With DFT-HSE06, we obtain for the Ru(i) defect in molybdenite (MoS2) in P63/mmc, No. 194 (each chemical potential set to the energy per atom of the pure element) (remark: a lower state may be missing; a hybrid suits this metal reservoir poorly; not checked against measurements) a formation energy ΔE_f with the Fermi level at the center of the bandgap of 2.63 eV, a ground-state defect charge for E_F − E_V = E_g/2 of 0.00 e, a defect formation energy at the valence band maximum (q = +2) of 1.59 eV, a defect formation energy at the valence band maximum (q = 0) of 2.63 eV, a defect formation energy at the valence band maximum (q = -1) of 3.50 eV and a defect formation energy at the valence band maximum (q = -2) of 4.78 eV. Calculations on adsorbed SiHOCH(CH2N(CH3)2)(CH3) on the (111) surface of nickel with RPBE//rev-vdW-DF2 (remark: the same calculation in rev-vdW-DF2 missed its lab check) yield a formation energy against CH4(g), NH3(g), H2O(g), SiH4(g) and H2(g) of 4.72 eV. With HSE06 ΔSCF on r2SCAN geometries, we obtain for a Zn atom (neighbours O at 1.98, 2.07 and 2.14 Å; H at 1.86 Å; nearest metal Ga at 2.50 Å; 1.41 Å from the defect) at an O vacancy holding one H (charge -1; as H on metal; the missing O was bonded to 1 In, 1 Ga and 2 Zn; nearest metals Zn at 1.4 Å, Ga at 1.6 Å, Zn at 2.3 Å, In at 2.4 Å and Ga at 3.4 Å) in amorphous mixed oxide of indium, gallium and zinc in the atomic proportions 1:3:2 (remark: not checked against measurements; a learned potential made the glass; it may ionize in a larger cell; metals trap two of the electrons, and in HSE06 such forms are almost never as stable as charge +1; without the cell's charged background, about 0.2 eV higher per unit of positive charge) a Zn 2p BE shift vs. mean Zn BE of the defect-free film of -0.38 eV. With DFT-r2SCAN, we obtain for an H atom (neighbours Zn at 1.66 Å (which has 4 O), Zn at 1.78 Å (3 O); nearest O at 2.28 and 2.42 Å) at interstitial H (charge 0; as H on metal; nearest metals Zn at 1.7 Å, Zn at 1.8 Å, In at 2.8 Å, Zn at 2.9 Å and Zn at 3.3 Å) in amorphous InZnO_x (In/Zn = 1/2) (remark: a learned potential made the glass; the structure isn't a minimum in HSE06; this form is never the stable one in HSE06) a ¹H Fermi contact hyperfine coupling of 516 MHz, a principal ¹H hyperfine coupling constant of least magnitude of 515 MHz, a principal hyperfine parameter A_ii of ¹H (second largest in magnitude) of 516 MHz and a ¹H A-tensor principal value (largest by absolute value) of 517 MHz.